Computed values

Formula  Symmetry  Case  Functional  Remark  Result
NbN (niobium(III) nitride)  Fm3̄m  (110)[11̄0] shear at a constant hydrostatic pressure of 4 GPa, other stress components relaxed, stress and strain relative to the hydrostatic state  r2SCAN  in r2SCAN the structure is unstable, or nearly so, even before it's strained  change in volume when sheared to 1.4% strain 0.0 %; change in volume when sheared to 3.5% strain 0.2 %; change in volume when sheared to 7% strain 0.8 %; change in volume when sheared to 10.5% strain 1.7 %; change in volume when sheared to 14% strain 3.0 %; change in volume when sheared to 17.5% strain 4.4 %
ZnO (zinc monoxide)  P6₃mc  wurtzite, uniaxial tension along [101̄1], all other stress components relaxed  r2SCAN  -  volumetric strain at a tensile strain of 1% 0.2 %; volumetric strain at a tensile strain of 2.5% 0.6 %; volumetric strain at a tensile strain of 5% 1.1 %; volumetric strain at a tensile strain of 7.5% 1.5 %; volumetric strain at a tensile strain of 10% 1.9 %; volumetric strain at a tensile strain of 12.5% 2.3 %
TiO₂ (titanium(IV) oxide)  P4₂/mnm  rutile-type structure, uniaxial tension along [100], other stresses relaxed  r2SCAN  past the first instability in r2SCAN  volumetric strain at a tensile strain of 2.5% 0.6 %; volumetric strain at a tensile strain of 5% 1.2 %; volumetric strain at a tensile strain of 7.5% 1.9 %; volumetric strain at a tensile strain of 10% 2.7 %; volumetric strain at a tensile strain of 12.5% 3.6 %; volumetric strain at a tensile strain of 15% 4.6 %
WC (tungsten monocarbide)  P6̄m2  WC-type crystal, [1̄1̄23] shear loading on (112̄2), cell otherwise free to relax  r2SCAN  -  change in volume when sheared to 1.4% strain -0.1 %; change in volume when sheared to 3.5% strain -0.2 %; change in volume when sheared to 7% strain -0.3 %; change in volume when sheared to 10.5% strain -0.2 %; change in volume when sheared to 14% strain 0.0 %; change in volume when sheared to 17.5% strain 0.3 %
InN  P63mc  wurtzite structure, in shear on (0001) along [2-1-10], other stresses relaxed  r2SCAN  -  change in volume when sheared to 1.4% strain 0.0 %; change in volume when sheared to 3.5% strain 0.0 %; change in volume when sheared to 7% strain -0.2 %; change in volume when sheared to 10.5% strain -0.4 %; change in volume when sheared to 14% strain -0.7 %; change in volume when sheared to 17.5% strain -1.1 %
Al3Sc  Pm-3m  L12 structure, in tension along [221], other stresses relaxed  r2SCAN  -  volumetric strain at a tensile strain of 15% 9.1 %; volumetric strain at a tensile strain of 17.5% 10.2 %; volumetric strain at a tensile strain of 20% 11.1 %; volumetric strain at a tensile strain of 22.5% 6.0 %
Mo (molybdenum)  Im3̄m  ordered alloy with Pd on 1 of 16 Mo sites, Mo₁₅Pd (Pm-3m), neutral cell, [100] uniaxial tension with lateral and shear stresses relaxed  r2SCAN  -  volumetric strain at a tensile strain of 12.5% 4.1 %; volumetric strain at a tensile strain of 15% 4.3 %
CdSe (cadmium(II) selenide)  P6₃mc  hexagonal wurtzite, shear plane (101̄0), shear direction [1̄21̄0], cell otherwise free to deform  r2SCAN  -  change in volume when sheared to 1.4% strain 0.0 %; change in volume when sheared to 3.5% strain -0.1 %; change in volume when sheared to 7% strain -0.3 %; change in volume when sheared to 10.5% strain -0.6 %; change in volume when sheared to 14% strain -1.2 %; change in volume when sheared to 17.5% strain -2.0 %
Ge  P63/mmc  hexagonal-diamond structure, in tension along [10-10], other stresses relaxed  r2SCAN  -  volumetric strain at a tensile strain of 1% 0.7 %; volumetric strain at a tensile strain of 2.5% 1.7 %; volumetric strain at a tensile strain of 5% 3.5 %; volumetric strain at a tensile strain of 7.5% 5.3 %; volumetric strain at a tensile strain of 10% 7.0 %; volumetric strain at a tensile strain of 12.5% 8.7 %
TiN (titanium(III) nitride)  Fm3̄m  ordered alloy with Cr on 1 of 8 Ti sites, neutral Ti7CrN8 cell of symmetry Fm-3m, in tension along [100], other stresses relaxed  r2SCAN  the structure may change to another form before the highest stress; the magnetic moment jumps along the path  volumetric strain at a tensile strain of 7.5% 4.9 %; volumetric strain at a tensile strain of 10% 6.5 %; volumetric strain at a tensile strain of 12.5% 8.2 %; volumetric strain at a tensile strain of 15% 9.9 %; volumetric strain at a tensile strain of 17.5% 11.7 %; volumetric strain at a tensile strain of 20% 13.5 %
Ni₂Si (dinickel silicide)  Pnma  Co₂Si-type, b < a < c, uniaxial tension along [100], all other stress components relaxed  r2SCAN  -  volumetric strain at a tensile strain of 1% 0.4 %; volumetric strain at a tensile strain of 2.5% 1.0 %; volumetric strain at a tensile strain of 3.8% 1.5 %; volumetric strain at a tensile strain of 4.4% 1.7 %; volumetric strain at a tensile strain of 5% 1.9 %; volumetric strain at a tensile strain of 6.2% 2.3 %
Mo₂C (molybdenum hemicarbide)  Pbcn  ζ-Fe₂N type, a < c < b, tensile σ along [100] only, all other stress components zero  r2SCAN  -  volumetric strain at a tensile strain of 13.8% 4.8 %; volumetric strain at a tensile strain of 15% 5.5 %; volumetric strain at a tensile strain of 15.3% 6.0 %; volumetric strain at a tensile strain of 15.6% 6.3 %; volumetric strain at a tensile strain of 16.2% 6.5 %; volumetric strain at a tensile strain of 17.5% 7.0 %
W (wolfram)  Im3̄m  ordered alloy with Ta on 1 of 16 W sites, W₁₅Ta (Pm-3m), neutral cell, [100] uniaxial tension with lateral and shear stresses relaxed  r2SCAN  -  volumetric strain at a tensile strain of 15% 5.3 %; volumetric strain at a tensile strain of 17.5% 5.7 %; volumetric strain at a tensile strain of 18.8% 5.8 %; volumetric strain at a tensile strain of 20% 5.8 %
AlAs  F-43m  in shear on (001) along [100], other stresses relaxed  r2SCAN  -  change in volume when sheared to 1.4% strain 0.0 %; change in volume when sheared to 3.5% strain 0.0 %; change in volume when sheared to 7% strain 0.0 %; change in volume when sheared to 10.5% strain 0.0 %; change in volume when sheared to 14% strain 0.0 %; change in volume when sheared to 17.5% strain 0.0 %
BAs (boron monoarsenide)  F4̄3m  shear plane (110), shear direction [001], remaining stresses zero  r2SCAN  -  change in volume when sheared to 21% strain 3.4 %; change in volume when sheared to 23.6% strain 5.2 %; change in volume when sheared to 24.5% strain 5.9 %; change in volume when sheared to 26.2% strain 7.6 %; change in volume when sheared to 28% strain 27.6 %
CdTe (cadmium(II) telluride)  F4̄3m  shear plane (110), shear direction [001], remaining stresses zero  r2SCAN  past the peak, where the crystal may have given way  change in volume when sheared to 25.8% strain -12.4 %